* cubic scandium(III) oxide (Ia-3), W interstitial defect (W_i): DD-RSH-CAM distance from the W atom to its nearest neighbour, O (charge +6) 1.87 Å, distance from the W atom to its nearest neighbour, O (charge +5) 1.92 Å, distance from the W atom to its nearest neighbour, O (charge +4) 1.96 Å, distance from the W atom to its nearest neighbour, O (charge +3) 2.07 Å, distance from the W atom to its nearest neighbour, O (charge +2) 2.10 Å, distance from the W atom to its nearest neighbour, O (charge +1) 2.15 Å